First-principles data

compound & system & theory & remark & result \\
\hline
hydroxyl-covered monoclinic ZrO2(-111) with a bridging OH density of 4.5 × 10¹⁴ cm⁻² & C atom (bonded to 3 H and C) of intact adsorbed EtOH, θ = 0.75 nm⁻² & PBEsol ΔSCF on r²SCAN+rVV10 geometries & its lab check passed, but had no case like this; a bond of the surface opens & E_B(C 1s) (adsorbate-free surface E_vac = 0, calibrated to one experimental line) 290.08 eV \\
clean (110)-oriented RuAl surface & C atom (bonded to H and 2 C, and to Ru of the surface; one of 2 alike) of intact adsorbed (benzene)(1,3-cyclohexadiene)ruthenium, θ = 1.00 nm⁻² & PBEsol ΔSCF on r²SCAN+rVV10 geometries & its lab check passed, but had no case like this; partly dissociated, with a bond stretched by over 18%; at best metastable, as a reacted form is lower & C 1s binding energy (referenced to the Fermi level, calibrated to one measured line) 284.33 eV \\
bare Cu(111) surface & C atom (bonded to 3 H and Si; one of 2 alike) of intact adsorbed SiMe2(NMe2)2, θ = 1.14 nm⁻² & RPBE ΔSCF on r²SCAN+rVV10 geometries & its lab check passed, but had no case like this; the hole is probably overscreened in this small cell & C 1s binding energy (referenced to the Fermi level, calibrated to one measured line) 284.74 eV \\
Si0.5Ge0.5(100)-(2×1), with one H on each dimer atom & C atom (in C5H13AlO; bonded to 3 H and C; one of 2 alike) of reacted AlMe2(OiPr) (inserted into a surface Ge-Si bond), coverage 0.82 per nm² & PBEsol ΔSCF on r²SCAN+rVV10 geometries & its lab check passed, but had no case like this; one random arrangement of the alloy; other products may be lower & E_B(C 1s) (adsorbate-free surface E_vac = 0, calibrated to one experimental line) 289.86 eV \\
Al2O3 (amorphous, 7.2 surface OH per nm²) & C atom (bonded to H, O and 2 C) of intact adsorbed AlMe2(OiPr), θ = 0.90 nm⁻² & PBEsol ΔSCF on r²SCAN+rVV10 geometries & its lab check passed, but had no case like this; one small patch, and a learned potential made the glass; the surface is metastable, as it has a lower form; a bond of the surface opens & E_B(C 1s) (adsorbate-free surface E_vac = 0, calibrated to one experimental line) 291.60 eV \\
gaseous trifluoroacetic acid (CF3COOH) & C atom (bonded to 2 O and C), free gas-phase molecule & RPBE ΔSCF on r²SCAN+rVV10 geometries & - & C 1s photoelectron peak position on a vacuum-referenced binding-energy scale calibrated with one experimental line 296.01 eV; XPS chemical shift of C 1s vs. C bonded to 4 H in CH4(g) 5.17 eV \\
0.25 ML O(fcc)/Ir(111)-(2×2) & C atom (in C4O4W; bonded to O and W, and to Ir of the surface) of reacted W(CO)6 (split into C4O4W (on Ir and O) and 2 × CO (on Ir)), θ = 0.98 nm⁻² & RPBE ΔSCF on r²SCAN+rVV10 geometries & its lab check passed, but had no case like this; other products may be lower & C 1s binding energy (referenced to the Fermi level, calibrated to one measured line) 285.32 eV \\
bare Ru(0001) surface & C atom (in C2H5; bonded to 2 H and C, and to 2 Ru of the surface) of reacted GaEt3 (split into C2H5Ga (on Ru) and 2 × C2H5 (on Ru)), θ = 0.99 nm⁻² & r²SCAN ΔSCF on r²SCAN+rVV10 geometries & its lab check passed, but had no case like this; other products may be lower & C 1s binding energy (referenced to the Fermi level, calibrated to one measured line) 284.05 eV \\
α-quartz SiO2(10-10) with 7.6 vicinal silanols per nm² & C atom (in C3H9Si; bonded to 3 H and Si; one of 3 alike) of the adsorbed product of the step O-H* + SiMe3(NMe2) → O-SiMe3* + HNMe2, θ = 0.76 nm⁻² & r²SCAN ΔSCF on r²SCAN+rVV10 geometries & its lab check passed, but had no case like this; the product may have lower forms & E_B(C 1s) (adsorbate-free surface E_vac = 0, calibrated to one experimental line) 289.51 eV \\
clean a-InGaZnO4 slab & C atom (in C2H6N; bonded to 3 H and N; one of 2 alike) of reacted Ti(NMe2)4 (split into C6H18N3Ti (on O and Zn) and C2H6N (on Ga)), θ = 0.86 nm⁻² & r²SCAN ΔSCF on r²SCAN+rVV10 geometries & its lab check passed, but had no case like this; one small patch, and a learned potential made the glass; other products may be lower & E_B(C 1s) (adsorbate-free surface E_vac = 0, calibrated to one experimental line) 291.07 eV \\
bare Mo(110) & C atom (bonded to 3 H and C; one of 3 alike) of intact adsorbed tBuCOOH, coverage 0.89 per nm² & RPBE ΔSCF on r²SCAN+rVV10 geometries & its lab check passed, but had no case like this & C 1s binding energy (referenced to the Fermi level, calibrated to one measured line) 284.56 eV \\
bare cubic TaN(100), distorted & C atom (in C3H9Si; bonded to 3 H and Si; one of 3 alike) of reacted SiHMe3 (split into C3H9Si (on N) and H (on Ta)), coverage 0.65 per nm² & r²SCAN ΔSCF on r²SCAN+rVV10 geometries & its lab check passed, but had no case like this; the thin slab distorts; the surface is metastable, as it has a lower form; the slab is probably too thin, so it may be 0.4 eV off; other products may be lower & C 1s binding energy (referenced to the Fermi level, calibrated to one measured line) 285.08 eV \\
bare AlN(10-10) & C atom (bonded to H and 2 C) of intact adsorbed acetylacetone (enol), coverage 1.08 per nm² & PBEsol ΔSCF on r²SCAN+rVV10 geometries & its lab check passed, but had no case like this; at best metastable, as a reacted form is lower & E_B(C 1s) (adsorbate-free surface E_vac = 0, calibrated to one experimental line) 288.99 eV \\
HfO2 (amorphous, 6.7 surface OH per nm²) & C atom (bonded to 3 H and C; one of 3 alike) of intact adsorbed AlEt3, θ = 0.84 nm⁻² & HSE06 ΔSCF on r²SCAN+rVV10 geometries & its lab check passed, but had no case like this; one small patch, and a learned potential made the glass & E_B(C 1s) (adsorbate-free surface E_vac = 0, calibrated to one experimental line) 288.73 eV \\
gaseous N,N'-diisopropylformamidine (HiPr-fmd) & C atom (bonded to 3 H and C; the higher in binding energy of 2 such; one of 2 alike), free gas-phase molecule & HSE06 ΔSCF on r²SCAN+rVV10 geometries & - & C 1s photoelectron peak position on a vacuum-referenced binding-energy scale calibrated with one experimental line 290.23 eV; XPS chemical shift of C 1s vs. C bonded to 4 H in CH4(g) -0.61 eV \\
clean (100)-oriented TiN surface & C atom (bonded to 3 C, and to Ti of the surface) of intact adsorbed benzaldehyde, θ = 0.86 nm⁻² & PBEsol ΔSCF on r²SCAN+rVV10 geometries & its lab check passed, but had no case like this & C 1s binding energy (referenced to the Fermi level, calibrated to one measured line) 285.10 eV \\
amorphous Si3N4 surface with 4.3 NH2 and 4.3 NH groups per nm² & C atom (in C2F3O2; bonded to 3 F and C) of reacted CF3COOH (split into C2F3O2 (on Si) and H (on N)), θ = 0.86 nm⁻² & r²SCAN ΔSCF on r²SCAN+rVV10 geometries & its lab check passed, but had no case like this; one small patch, and a learned potential made the glass; the surface is metastable, as it has a lower form; other products may be lower; less sure, as electrons probably drifted into a level that the hole pulls down & E_B(C 1s) (adsorbate-free surface E_vac = 0, calibrated to one experimental line) 297.18 eV \\
pristine (010) facet of Pnma NiSi (smallest lattice constant b) & C atom (in C5CrO5; bonded to O and Cr; one of 4 alike) of reacted Cr(CO)6 (split into C5CrO5 (on Ni and Si) and CO (on Ni)), θ = 0.89 nm⁻² & r²SCAN ΔSCF on r²SCAN+rVV10 geometries & its lab check passed, but had no case like this; the thin slab distorts; the surface is metastable, as it has a lower form; other products may be lower & C 1s binding energy (referenced to the Fermi level, calibrated to one measured line) 286.26 eV \\
bare Co(0001) surface & C atom (in C7H10Pt; bonded to H and 2 C, and to 2 Co of the surface) of reacted Pt(MeCp)Me3 (split into C7H10Pt (on Co) and 2 × CH3 (on Co)), θ = 1.19 nm⁻² & PBEsol ΔSCF on r²SCAN+rVV10 geometries & its lab check passed, but had no case like this; other products may be lower & C 1s binding energy (referenced to the Fermi level, calibrated to one measured line) 284.39 eV \\
bare diamond(100), with symmetric dimers (2×1) & - & PBEsol ΔSCF on r²SCAN+rVV10 geometries & - & binding energy E_b of the 1s level of interior carbon approximately 3 Å deep (with respect to the vacuum level, aligned to one measured peak) 291.06 eV \\
clean hexagonal La2O3(0001) & C atom (in C6H18HfN3; bonded to 3 H and N; one of 6 alike) of the adsorbed product of the step Hf(NMe2)4 → Hf(NMe2)3* + NMe2*, θ = 0.83 nm⁻² & PBEsol ΔSCF on r²SCAN+rVV10 geometries & its lab check passed, but had no case like this; the product may have lower forms; a little less sure, as it converged slowly & E_B(C 1s) (adsorbate-free surface E_vac = 0, calibrated to one experimental line) 289.58 eV \\
clean (100) surface of silicon with p(2×2) ordering of buckled dimers & C atom (bonded to 2 H, C and Ga; C-C 1.53 Å, C-Ga 2.00 Å; one of 2 alike) of intact adsorbed GaEt3, θ = 0.85 nm⁻² & r²SCAN ΔSCF on r²SCAN+rVV10 geometries & its lab check passed, but had no case like this; at best metastable, as a reacted form is lower & E_B(C 1s) (adsorbate-free surface E_vac = 0, calibrated to one experimental line) 288.07 eV \\
bare Rh(111) surface & C atom (in CO; bonded to O, and to 3 Rh of the surface) of the adsorbed product of the step Ru(dmbd)(CO)3 → Ru(dmbd)(CO)2* + CO* (dmbd = 2,3-dimethylbutadiene), θ = 1.01 nm⁻² & PBEsol ΔSCF on r²SCAN+rVV10 geometries & its lab check passed, but had no case like this; the product may have lower forms & C 1s binding energy (referenced to the Fermi level, calibrated to one measured line) 285.41 eV \\
gaseous tris(acetylacetonato)aluminium (Al(acac)3) & C atom (bonded to H and 2 C; one of 3 alike), free gas-phase molecule & RPBE ΔSCF on r²SCAN+rVV10 geometries & its lab check passed, but lacked some of these elements & C 1s photoelectron peak position on a vacuum-referenced binding-energy scale calibrated with one experimental line 289.25 eV; XPS chemical shift of C 1s vs. C bonded to 4 H in CH4(g) -1.59 eV \\